When zinc at the silver position (next to 9 Ag and 3 Au) in Ag5 Au1 (space group No. 189) (substitution level 1/30) is calculated with r²SCAN+SOC (remark: doubtful: it includes the strain energy of another functional's geometry), the energy of substitution is 0.00 eV.
We ran HSE06 on the (100) facet of As1 Ca2 Mg1 Sb1 (space group No. 36) (4.4 Å thick film) and found that its computed energy band gap is 1.02 eV.
When the (100) facet of Nb5 Pd2 (space group No. 139) (8.2 Å thick film) is calculated with r²SCAN+SOC, the computed energy band gap is 0.00 eV.
We ran MACE-MPA-0 (machine-learned potential) on Ag5 Al4 Co4 Cu1 (space group No. 2) and found that its isotropic shear modulus μ (Hill approximation) is 39.92 GPa, its Hill Young's modulus E_H is 106.9 GPa, its highest zone-center phonon frequency of the computed cell is 336.9 cm-1, its ν (Hill average) is 0.339, its longitudinal wave speed c_L in a polycrystal is 4.564 km s⁻¹ and its polycrystalline shear wave velocity is 2.254 km s⁻¹.
We ran AM05 on a (100)-oriented slab of Fe1 Ni8 Pt2 (slab thickness of about 12 Å, indexed in the ordered cell, Pt atoms nearest the surface replaced with Co) and found that its DOS within ~0.2 eV of E_F is 1.236 states/eV per atom, its spin polarisation near the Fermi level is -66.29 % and its maximum atom-resolved spin moment is 2.674 Bohr magnetons.
We ran PBEsol on Hg substituting for Al in TiNbMoAl (space group P4mm) (1 in 8) and found that its DOS within ~0.4 eV of E_F is 0.597 states/eV per atom.
We ran v2-sregTM on the (110) facet of Hf1 Te4 (space group No. 124) (18.4 Å thick film) and found that its DOS within ~0.2 eV of E_F is 0.206 states/eV per atom.
When a neutral missing oxygen atom (4-fold site) in I1 Li1 Ni2 O6 (space group No. 146) (calculated in a cell of 40 atoms) is calculated with PBEsol+DMFT, the largest persistent d-electron local moment in the paramagnet is 1.832 Bohr magnetons and the highest instantaneous on-site magnetic moment of the d electrons is 1.896 Bohr magnetons.
When Cu1 In1 Mg1 Te3 (space group No. 8) is calculated with PBEsol, the isotropic shear modulus μ (Hill approximation) is 16.58 GPa, the Hill Young's modulus E_H is 44.32 GPa, the ν (Hill average) is 0.337, the longitudinal wave speed c_L in a polycrystal is 3.576 km s⁻¹ and the polycrystalline shear wave velocity is 1.773 km s⁻¹.
When Ca2 Ra1 Sb2 (space group No. 164) is calculated with HSE06, the a is 5.222 Å, the lattice parameter c is 8.581 Å, the mass density is 4.504 g/cm^3, the mean distance to the closest neighbouring atom is 3.272 Å and the shortest interatomic distance is 3.155 Å.
When nickel at the cobalt position in Co1 Pd3 Si4 (space group No. 6) (substitution level 1/4) is calculated with WC, the DOS within ~0.4 eV of E_F is 0.278 states/eV per atom.
We ran PET-OMat-S (machine-learned potential) on Hf1 Sn1 Zr1 (space group No. 189) and found that its elastic tensor component C44 is 65.22 GPa, its ν (Hill average) is 0.303, its longitudinal wave speed c_L in a polycrystal is 4.343 km s⁻¹, its polycrystalline shear wave velocity is 2.308 km s⁻¹ and its θ_D from the mean sound velocity is 270.8 K.
We ran r2SCAN on Al5 Co4 Ta1 (space group No. 123) and found that its mean atomic volume is 12.3 Å³/atom.
We ran HSE06 on the (010) surface of CuHg2InSe4 (space group Cm) (10.5 Å film) and found that its electron affinity is 4.32 eV.
We ran HSEsol on the (100) facet of Co2 Ge2 Y1 (space group No. 129) (8.0 Å thick film) and found that its DOS within ~0.2 eV of E_F is 0.360 states/eV per atom.
When the (010) facet of Co1 Ir2 Sc3 (space group No. 65) (6.7 Å thick film) is calculated with PBEsol+DMFT, the largest persistent d-electron local moment in the paramagnet is 0.750 Bohr magnetons, the highest instantaneous on-site magnetic moment of the d electrons is 1.534 Bohr magnetons and the m*/m_band is 1.771.
We ran HSE03 on CsCuF3 (space group I4/mcm) and found that its bulk modulus K is 28 GPa.
We ran PBEsol on Co1 Ni5 Pd1 (space group No. 160) and found that its lowest optical phonon frequency at Γ (imaginary shown as negative) is 60.46 cm-1.
We ran PET-OMAD-S (machine-learned potential) on Ag1 Bi1 Sn1 (space group No. 107) and found that its formation energy per atom is 0.04 eV per atom.
We ran r²SCAN+D3(BJ)+SOC on Ga1 Sc3 Zn2 (space group No. 123) and found that its DOS within ~0.4 eV of E_F is 0.642 states/eV per atom.
When the (001) facet of Ga2 Pt4 Sr1 (space group No. 136) (6.0 Å thick film) is calculated with PBEsol, the DOS within ~0.2 eV of E_F is 0.600 states/eV per atom.
We ran PBEsol on chromium at the zinc position in Ti2ZnN MAX phase (substitution level 1/8) and found that its energy of substitution is 1.52 eV.
When the (10-11) facet of Co6 Si6 Ta1 (space group No. 191) (10.9 Å thick film) is calculated with r2SCAN, the DOS within ~0.2 eV of E_F is 0.545 states/eV per atom.
When the (10-10) surface of BaCu2Si (space group P63/mmc) (10.7 Å film) is calculated with LDA, the DOS within ~0.2 eV of E_F is 0.377 states/eV per atom.
We ran PBEsol on Mg1 Se5 Zn4 (space group No. 82) and found that its mean atomic volume is 23.1 Å³/atom.
When gallium at the silicon position (next to 3 Ge, 3 Mo, 2 Si and 2 Ta) in Ge4 Mo3 Si4 Ta1 (space group No. 6) (substitution level 1/8) is calculated with PBEsol, the DOS within ~0.4 eV of E_F is 0.309 states/eV per atom.
We ran HSE06 on the (101) surface of HfO2 (space group P42/nmc) (5.8 Å film) and found that its computed energy band gap is 5.85 eV. Experiment gives bulk HfO2 (amorphous) a band gap of 5.7 eV (electron energy loss spectroscopy).
When molybdenum at the ruthenium position in Cu2 Ru1 Ta1 (space group No. 139) (substitution level 1/9) is calculated with r2SCAN, the a is 3.643 Å, the lattice parameter c is 8.186 Å, the mean distance between the dopant and its 12 nearest neighbours is 2.696 Å and the relative change in volume per atom is 0.452 %.
When iodine at the sulfur position in stannite silver zinc tin sulfide (substitution level 1/16) is calculated with r²SCAN+D3(BJ)-ATM, the energy of substitution is 0.96 eV.
We ran HSE06 on the (010) surface of La3FeC3 (space group Cmcm) (10.6 Å film) and found that its magnetization M is 0.29 μB/atom.
When the (100) surface of CsNaHgTe2 (space group I-4m2) (4.8 Å film) is calculated with MGGAC, the valence band maximum below the vacuum level is 4.46 eV.
We ran HISS on Sr2PbO4-type cadmium stannate and found that its computed largest energy gap near the Fermi level is 3.168 eV and its computed energy separation between the highest filled and lowest empty states is 3.168 eV.